Calculated properties

[DFT-LDA] hexagonal Fe2LaSi (P63/mmc, no. 194) (remark: doubtful: it includes the strain energy of another functional's geometry): heat of formation = -0.4 eV atom⁻¹
[DFT (PBEsol)] tetragonal Nb2TiSi2 (P4/mbm, no. 127): heat of formation = -0.8 eV atom⁻¹
[r2SCAN meta-GGA] trigonal ZnSnBeSe3 (P3m1, no. 156) (remark: doubtful: it relaxed to a cell whose proportions differ from the given one's by over 8%): heat of formation = -0.5 eV atom⁻¹
[HSE06 hybrid DFT] tetragonal Rh8V (I4/mmm, no. 139): heat of formation = -0.2 eV atom⁻¹